Q: What does HSE06 + spin-orbit coupling give for electron transport in niobium oxytriiodide (space group C2)?
A: The thermoelectric power (TEP) at 600 K with doping of 1e+18 per cubic centimetre is -739 uV/K, the thermoelectric power (TEP) at 600 K with doping of 1e+19 per cubic centimetre is -540 uV/K, the thermoelectric power (TEP) at 600 K with doping of 1e+20 per cubic centimetre is -341 uV/K and the thermoelectric power (TEP) at 600 K with doping of 1e+21 per cubic centimetre is -137 uV/K.

Task: estimate the r2SCAN + spin-orbit coupling result for hole-type charge carriers in K₃NaCr₂O₈ (space group P3̄m1) (remark: The holes are so heavy that they may hop rather than move in bands, which the calculation assumes).
Answer: thermoelectric power (TEP) at 600 K with doping of 1e+18 per cubic centimetre 864 uV/K, thermoelectric power (TEP) at 600 K with doping of 1e+19 per cubic centimetre 665 uV/K, thermoelectric power (TEP) at 600 K with doping of 1e+20 per cubic centimetre 467 uV/K and thermoelectric power (TEP) at 600 K with doping of 1e+21 per cubic centimetre 269 uV/K